Simulation summary

1. Al6Re (Cmcm), 0.2 at.% excess Re: r2SCAN + transition-state theory with r2SCAN vibrations (remark: this method missed its lab check on diffusion in compounds; a lower path may exist) Arrhenius activation energy of the a-axis net-transport diffusion coefficient (not the tracer one) of Al at 300 °C 1.78 eV, log₁₀ of the a-axis Al diffusivity for net mass transport (not the tracer diffusivity) in cm²/s at 100 °C -27.1, log₁₀ of the a-axis Al diffusivity for net mass transport (not the tracer diffusivity) in cm²/s at 300 °C -18.7, log₁₀ of the a-axis Al diffusivity for net mass transport (not the tracer diffusivity) in cm²/s at 400 °C -16.4, pre-exponential term D0 of Al diffusion along [100] (net transport, not tracer) 0.001 cm²/s, activation volume for net-transport (non-tracer) diffusion of Al along the a axis 0.73 atomic volumes